Calculated properties

| Compound | Symmetry | Theory | Result |
|---|---|---|---|
| NiAg2Cu2Al5 | Cm | r²SCAN | mean Ag–neighbor distance (10 nearest neighbors) 2.691 angstrom |
| monoclinic Li6La2Ag7Au | Pm | GGA-PBEsol | mean Ag–neighbor distance (10 nearest neighbors) 2.870 angstrom; mean Au–neighbor distance (10 nearest neighbors) 2.906 angstrom |